Al2CuSe4 (I-42m), (101) face, 9.5 Å thick film by DFT-r2SCAN => electronic density of states near the Fermi level (within about 0.2 eV) 0.760 states/eV per atom
Co2AgSn4 (R-3m), (10-11) surface, 7.1 Å film by DFT-PBEsol => electronic density of states near the Fermi level (within about 0.2 eV) 0.692 states/eV per atom